optB86b-vdW on r²SCAN geometries gives substitutional potassium on the scandium site in intermetallic ScAl (Pm-3m, #221) (remark: not checked against measurements; may not be converged with the cell's size) a heat of solution of potassium (references: bulk K and bulk Sc) of 2.82 eV. DFT (r2SCAN) gives interstitial chromium in titanium silicide (TiSi2) (Cmcm, #63) (remark: not checked against measurements) a solution energy of Cr relative to bulk Cr of 2.09 eV.